Si–O scission (cluster: Si(CH3)(OH)2-OSiH3, model for: low-k OSG, etchant: aq. HF2⁻) (3 further explicit waters, etchant at 1 mol/L, associative path) was studied in LC-ωPBE-D3(BJ)/SMD//B3LYP-D4 (remark: this method missed its lab check; the change with temperature is unreliable), where its log10(k_Eyring/s⁻¹) per bond at 80 °C with 1 mol/L etchant equals 1.6.
the aqueous cleavage of the Ge-H bond of GeH(GeH3)2-H (a cluster model of germanium) by HF with H3O⁺ (3 further explicit waters, etchant at 1 mol/L, its parts already together, direct path with no adduct) was studied in LC-ωPBE-D3(BJ)/SMD//B3LYP-D4 (remark: this method missed its lab check; the change with temperature is unreliable; ωB97M-V's barriers for Ge and SiGe are far above those from measured etch rates), where its base-10 logarithm of the per-bond Eyring rate in s⁻¹ at 80 °C and a pre-associated etchant concentration of 1 mol L⁻¹ equals -8.6.
Si–O scission in Si(OH)3-OH by HCl(aq) (3 further explicit waters, etchant at 1 mol/L, its parts already together, associative path) was studied in DLPNO-CCSD(T)/CBS//B3LYP-D4 plus ωB97M-V/SMD solvation (remark: this method missed its lab check; the change with temperature is unreliable), where its base-10 logarithm of the per-bond Eyring rate in s⁻¹ at 80 °C and a pre-associated etchant concentration of 1 mol L⁻¹ equals 1.1.
Within LC-ωPBE-D3(BJ)/SMD//B3LYP-D4, the aqueous-phase silicon–germanium bond oxidation of Si(GeH3)(OH)2-GeH3 (a model cluster for SiGe) with H2O2 as the oxidizing agent and H3O⁺ present (3 further explicit waters, etchant at 1 mol/L, its parts already together, multistep oxidation) (remark: this method missed its lab check; the change with temperature is unreliable; ωB97M-V's barriers for Ge and SiGe are far above those from measured etch rates) is found to have a base-10 logarithm of the per-bond Eyring rate in s⁻¹ at 80 °C and a pre-associated etchant concentration of 1 mol L⁻¹ of -2.7.
bond-breaking attack by aqueous F⁻ on the Si–O bond of the Ga-silicate model cluster Si(OH)3–OGa(OH)2(H2O) (3 further explicit waters, etchant at 1 mol/L, associative path) was studied in LC-ωPBE-D3(BJ)/SMD//B3LYP-D4 (remark: this method missed its lab check; the change with temperature is unreliable; a lower path may exist; the metal has fewer neighbors than in many solids, so may react far more easily than its film; the metal may hold too few waters; forms with a further bridge, which can be much lower, were left out), where its log10(k_Eyring/s⁻¹) per bond at 80 °C with 1 mol/L etchant equals 2.1.
the aqueous cleavage of the Si-O bond of SiF2-O in the ring SiF2O(SiH2O)3 (a cluster model of SiO2) by acid hydrolysis with H3O⁺ (3 further explicit waters, etchant at 1 mol/L, associative path) was studied in r2SCAN-D4/SMD//B3LYP-D4 (remark: this method missed its lab check; the change with temperature is unreliable; probably too high, as the hydronium must stay beside the bond), where its log10(k_Eyring/s⁻¹) per bond at 80 °C with 1 mol/L etchant equals -0.2 and its log10(k_Eyring/s⁻¹) per bond at 160 °C with 1 mol/L etchant equals 0.2.
Within ωB97M-V/C-PCM//B3LYP-D4, the aqueous-phase reaction of HF2⁻ with Si(SiH3)2(OH)-SiH3 (Si cluster model) that breaks the Si-Si bond (2 further explicit waters, etchant at 1 mol/L, associative path) (remark: this method missed its lab check; the change with temperature is unreliable) is found to have a log10(k_Eyring/s⁻¹) per bond at 80 °C with 1 mol/L etchant of 1.1.
Within r2SCAN-D4/SMD//B3LYP-D4, B-O bond cleavage in BF2-OSi(OH)3 (a borosilicate glass cluster model) by HF with H3O⁺ in aqueous solution (3 further explicit waters, etchant at 1 mol/L, its parts already together, associative path) (remark: this method missed its lab check; the change with temperature is unreliable; rough, as its top isn't a saddle) is found to have a base-10 logarithm of the per-bond Eyring rate in s⁻¹ at 80 °C and a pre-associated etchant concentration of 1 mol L⁻¹ of 3.4.
Within PBE0-D3(BJ)/SMD//B3LYP-D4, the aqueous cleavage of the Si-Si bond of SiH3-SiH3 (a cluster model of silicon) by F⁻ with NH4⁺ (3 further explicit waters, etchant at 1 mol/L, its parts already together, associative path) (remark: this method missed its lab check; the change with temperature is unreliable; rough, as its top isn't a saddle) is found to have a base-10 logarithm of the per-bond Eyring rate in s⁻¹ at 80 °C and a pre-associated etchant concentration of 1 mol L⁻¹ of -3.5.
Within r2SCAN-D4/SMD//B3LYP-D4, the aqueous cleavage of the Si-H bond of Si(AsH2)(SiH3)(OH)-H (a cluster model of silicon with arsenic) by HF2⁻ (3 further explicit waters, etchant at 1 mol/L, associative path) (remark: this method missed its lab check; the change with temperature is unreliable) is found to have a log10(k_Eyring/s⁻¹) per bond at 80 °C with 1 mol/L etchant of 4.8.
Si cluster model SiH2(SiH3)-H undergoing Si-H oxidation by H2O2 in water (3 further explicit waters, etchant at 1 mol/L, one-step oxidation) was studied in r2SCAN-D4/SMD//B3LYP-D4 (remark: this method missed its lab check; the change with temperature is unreliable), where its log10(k_Eyring/s⁻¹) per bond at 80 °C with 1 mol/L etchant equals -3.8.
the aqueous-phase scission of the Si-C linkage by HF in the SiF3-CH3 cluster representing a low-κ SiCOH dielectric (2 further explicit waters, etchant at 1 mol/L, associative path) was studied in ωB97M-V/C-PCM//B3LYP-D4 (remark: this method missed its lab check; the change with temperature is unreliable), where its log10(k_Eyring/s⁻¹) per bond at 80 °C with 1 mol/L etchant equals -11.3.
Within r2SCAN-D4/SMD//B3LYP-D4, the oxidation of the Ge–Si bond in the SiGe cluster model Ge(GeH3)2(OH)-SiH3 by H2O2 in aqueous solution (3 further explicit waters, etchant at 1 mol/L, multistep oxidation) (remark: this method missed its lab check; the change with temperature is unreliable; ωB97M-V's barriers for Ge and SiGe are far above those from measured etch rates) is found to have a log10(k_Eyring/s⁻¹) per bond at 80 °C with 1 mol/L etchant of 1.4.
Within ωB97M-V/C-PCM//B3LYP-D4, the aqueous Si(NH2)3-NHCH3 + HF + H3O⁺ reaction (Si–N cleavage, SiCN cluster model) (3 further explicit waters, etchant at 1 mol/L, its parts already together, associative path) (remark: this method missed its lab check; the change with temperature is unreliable; probably overstates the barrier, as another protonated group would leave first; ωB97M-V's Si-N barriers are far below those from measured etch rates) is found to have a base-10 logarithm of the per-bond Eyring rate in s⁻¹ at 80 °C and a pre-associated etchant concentration of 1 mol L⁻¹ of 7.3.
Within LC-ωPBE-D3(BJ)/SMD//B3LYP-D4, the aqueous cleavage of the Ti-O bond of TiF3-OTi(OH)3 (a cluster model of TiO2) by acid hydrolysis with H3O⁺ (3 further explicit waters, etchant at 1 mol/L, hydrolysis) (remark: this method missed its lab check; the change with temperature is unreliable; probably too high, as the hydronium must stay beside the bond; the metal has fewer neighbors than in many solids, so may react far more easily than its film; the metal may hold too few waters; ωB97M-V's barriers on metals are below measured ones; forms with a further bridge, which can be much lower, were left out) is found to have a log10(k_Eyring/s⁻¹) per bond at 80 °C with 1 mol/L etchant of 4.2 and a log10(k_Eyring/s⁻¹) per bond at 160 °C with 1 mol/L etchant of 3.8.
Within PBE0-D3(BJ)/SMD//B3LYP-D4, Si-H bond cleavage in Si(GeH3)2F-H (SiGe cluster model) by aqueous HF2⁻ (3 further explicit waters, etchant at 1 mol/L, associative path) (remark: this method missed its lab check; the change with temperature is unreliable; B3LYP-D4 and ωB97M-V disagree, so the saddle may be misplaced) is found to have a log10(k_Eyring/s⁻¹) per bond at 80 °C with 1 mol/L etchant of 2.0.
Within LC-ωPBE-D3(BJ)/SMD//B3LYP-D4, the aqueous cleavage of the Si-N bond of SiH(NH2)2-NHSiH3 (a cluster model of hydrogen-rich nitride or polysilazane) by water (helped by H3PO4) (3 further explicit waters, etchant at 1 mol/L, associative path) (remark: this method missed its lab check; the change with temperature is unreliable; probably overstates the barrier, as another protonated group would leave first; ωB97M-V's Si-N barriers are far below those from measured etch rates) is found to have a log10(k_Eyring/s⁻¹) per bond at 80 °C with 1 mol/L etchant of 2.2 and a log10(k_Eyring/s⁻¹) per bond at 160 °C with 1 mol/L etchant of 4.1.
the aqueous oxidation of the Si-Si bond of Si(OSiH3)(SiH3)2-SiH3 (a cluster model of silicon under its native oxide) by HO2⁻ (3 further explicit waters, etchant at 1 mol/L, multistep oxidation) was studied in PBE0-D3(BJ)/SMD//B3LYP-D4 (remark: this method missed its lab check; the change with temperature is unreliable; rough, as its top isn't a saddle), where its log10(k_Eyring/s⁻¹) per bond at 80 °C with 1 mol/L etchant equals 7.3.
Within LC-ωPBE-D3(BJ)/SMD//B3LYP-D4, the aqueous cleavage of the Hf-O bond of Hf(OH)3-OAl(OH)2(H2O) (a cluster model of doped or mixed HfO2) by H3PO4 (3 further explicit waters, etchant at 1 mol/L, a path on which the metal first binds the new group) (remark: this method missed its lab check; the change with temperature is unreliable; the metal has fewer neighbors than in many solids, so may react far more easily than its film; the metal may hold too few waters; ωB97M-V's barriers on metals are below measured ones; forms with a further bridge, which can be much lower, were left out) is found to have a log10(k_Eyring/s⁻¹) per bond at 80 °C with 1 mol/L etchant of 3.6 and a log10(k_Eyring/s⁻¹) per bond at 160 °C with 1 mol/L etchant of 5.2.
Si-H bond cleavage in Si(GeH3)(SiH3)(OH)-H (SiGe cluster model) by aqueous OH⁻ (3 further explicit waters, etchant at 1 mol/L, associative path) was studied in PBE0-D3(BJ)/SMD//B3LYP-D4 (remark: this method missed its lab check; the change with temperature is unreliable), where its log10(k_Eyring/s⁻¹) per bond at 80 °C with 1 mol/L etchant equals 4.8.
Within ωB97M-V/C-PCM//B3LYP-D4, the aqueous cleavage of the Si-O bond of Si(OSiH3)(OH)F-OSiH3 (a cluster model of SiO2) by HF (3 further explicit waters, etchant at 1 mol/L, associative path) (remark: this method missed its lab check; the change with temperature is unreliable) is found to have a log10(k_Eyring/s⁻¹) per bond at 80 °C with 1 mol/L etchant of 3.6.
OH⁻-mediated Ga–P bond scission in the GaP model cluster Ga(OH)2(H2O)-PH2 in water (2 further explicit waters, etchant at 1 mol/L, hydrolysis) was studied in r2SCAN-D4/SMD//B3LYP-D4 (remark: this method missed its lab check; the change with temperature is unreliable; the metal has fewer neighbors than in many solids, so may react far more easily than its film; the metal may hold too few waters; ωB97M-V's barriers on metals are below measured ones), where its log10(k_Eyring/s⁻¹) per bond at 80 °C with 1 mol/L etchant equals -1.0.
Ge–N bond scission by HCl(aq) in the Ge(OH)3-NH2 cluster model of an oxidized Ge nitride surface (3 further explicit waters, etchant at 1 mol/L, its parts already together, associative path) was studied in ωB97M-V/C-PCM//B3LYP-D4 (remark: this method missed its lab check; the change with temperature is unreliable), where its base-10 logarithm of the per-bond Eyring rate in s⁻¹ at 80 °C and a pre-associated etchant concentration of 1 mol L⁻¹ equals 7.7.
Within PBE0-D3(BJ)/SMD//B3LYP-D4, the aqueous cleavage of the Si-O bond of Si(OH)2-O in the ring Si(OH)2O(SiH2O) (a cluster model of strained SiO2) by water (3 further explicit waters, in pure water, associative path) (remark: this method missed its lab check; the change with temperature is unreliable) is found to have a common logarithm of the transition-state theory (TST) rate per bond per second in pure water at 80 °C of 7.4 and a common logarithm of the transition-state theory (TST) rate per bond per second in pure water at 160 °C of 6.7.